Simulation summary

crystal  system  functional  remark  result
non-crystalline SiO<sub>2</sub> with 4.1 surface OH per nm²  reaction O-H* + O-SnBr3* → (O)2SnBr2* + HBr (later ligand exchange; following O-H* + SnBr4 → O-SnBr3* + HBr; the grafted Sn is bonded to one O of the surface), 1.45 nm² surface cell  rev-vdW-DF2//r²SCAN+rVV10  r2SCAN+rVV10 missed its lab check on barriers; one patch of a glass that a learned potential made  E<sub>act</sub> 1.25 eV; backward barrier from the adsorbed products 0.34 eV; effective energy barrier including the desorption step (largest climb from any state to any later state) 1.25 eV
H-covered Ge(001)-2×1  reaction GeH3SiH3(g) + H* → GeH3* + SiH4(g) (exchange with a surface group; the molecule's Ge atom gives one of its own H atoms to the leaving group, and takes the surface's) at a surface Ge atom, 2.56 nm² surface cell  ωB97M-V//r²SCAN+rVV10  not checked against measurements; the saddle covers only part of the step  ΔE‡ (from the adsorbed state) 1.61 eV; apparent barrier referenced to separated reactants 1.10 eV; backward barrier from the adsorbed products 1.82 eV; effective energy barrier including the desorption step (largest climb from any state to any later state) 1.61 eV